First-principles data

## Zn2NF (zinc nitride fluoride) [I-42d]
r2SCAN shifted to the HSE06 gap results
calculated onset energy in excess of the band gap E_g: 0.10 eV
energy at which direct absorption first reaches 10 per micrometre: 3.11 eV
linear absorption coefficient (direct transitions, 589 nm): 0.00 per μm
limiting efficiency of a 0.5-micrometre-thick solar cell based on the direct absorption spectrum: 12.7 %

## OPoSrZn [P63mc]
r2SCAN shifted to the HSE06 gap results
calculated onset energy in excess of the band gap E_g: 0.03 eV
energy at which direct absorption first reaches 10 per micrometre: 3.17 eV
linear absorption coefficient (direct transitions, 589 nm): 3.8 per μm
limiting efficiency of a 0.5-micrometre-thick solar cell based on the direct absorption spectrum: 28.0 %

## Li8OsO6 [P-1]
r2SCAN shifted to the HSE06 gap results
calculated onset energy in excess of the band gap E_g: 0.08 eV
energy at which direct absorption first reaches 10 per micrometre: 3.21 eV
limiting efficiency of a 0.5-micrometre-thick solar cell based on the direct absorption spectrum: 14.6 %

## Ac2CeK3O6 [C2/m]
r2SCAN+U shifted to the HSE06 gap results
calculated onset energy in excess of the band gap E_g: 0.73 eV
energy at which direct absorption first reaches 10 per micrometre: 5.92 eV
linear absorption coefficient (direct transitions, 589 nm): 0.00 per μm
limiting efficiency of a 0.5-micrometre-thick solar cell based on the direct absorption spectrum: 3.9 %